Simulation summary

PBEsol on HSE06 geometries predicts that Fe on Ga's site next to Sc on Ga's site in wurtzite GaN (P63mc) (charge +1, spin 2, about C1 symmetry, nucleus: Ga with 4 N at 1.93 to 1.99 Å, 3.19 Å from the atom with the most spin) has an e²qQ/h for ⁶⁹Ga of 14.4 MHz and a spin density integrated over the atom's Voronoi cell of 0.015 electrons. r2SCAN on HSE06 geometries gives Si<sub>Ga</sub>–Mg<sub>Ga</sub> in beta-Ga<sub>2</sub>O<sub>3</sub> (charge +1, spin 1/2, on the Ga site with 4 O at a mean 1.84 Å and the Ga site with 6 O at a mean 2.00 Å, about C1 symmetry, nucleus: Ga with 4 O at 1.81 to 1.92 Å, 1.92 Å from the atom with the most spin) an e²qQ/h for ⁶⁹Ga of 31.8 MHz and a spin density integrated over the atom's Voronoi cell of -0.007 electrons.